{"formula": "OH-terminated m-HfO₂(1̄11) (terminal OH: 2.3 nm⁻², bridging OH: 2.3 nm⁻²)", "case": "surface O atom (bonded to H and Hf, and to Si of the adsorbate; donating an H bond to O; 0.2 Å above the adsorbate-free surface's top heavy atom) beside intact adsorbed SiI4, surface coverage 0.76 nm⁻²", "xc": "r²SCAN on r²SCAN+rVV10 geometries", "remark": "partly dissociated, with a bond stretched by over 18%; at best metastable, as a reacted form is lower", "Bader charge on O in the ground state [e]": -1.52, "final-state partial charge on O from Bader analysis, including the charge of the core hole [e]": -0.97}
{"formula": "baddeleyite (zirconia)", "case": "pair made of magnesium incorporated on the zirconium sublattice and scandium incorporated on the zirconium sublattice, q = -1", "xc": "r2SCAN meta-GGA", "Bader partial charge q on one oxygen atom lying 1.2 Å from the defect center [e]": -1.38, "Bader partial charge q on one oxygen atom lying 1.8 Å from the defect center [e]": -0.74, "Bader partial charge q on one oxygen atom lying 2.4 Å from the defect center [e]": -1.31, "Bader partial charge q on one oxygen atom lying 2.7 Å from the defect center [e]": -1.38, "Bader partial charge q on one oxygen atom lying 2.9 Å from the defect center [e]": -1.35, "Bader partial charge q on one oxygen atom lying 3.0 Å from the defect center [e]": -1.38}
{"formula": "a-SiO₂ carrying 2.1 trimethylsilyloxy groups and 2.1 OH per square nanometre", "case": "O atom (in CO; bonded to C) of reacted CO (turned into C2H3O (with CH3 from the slab, on Si)), surface coverage 0.69 nm⁻²", "xc": "r²SCAN on r²SCAN+rVV10 geometries", "remark": "one small patch, and a learned potential made the glass; the surface is metastable, as it has a lower form; other products may be lower", "Bader charge on O in the ground state [e]": -1.16, "final-state partial charge on O from Bader analysis, including the charge of the core hole [e]": -0.67, "ΔN_Bader of the adsorbate (core-hole state minus ground state, overestimates charge transfer)": 0.56}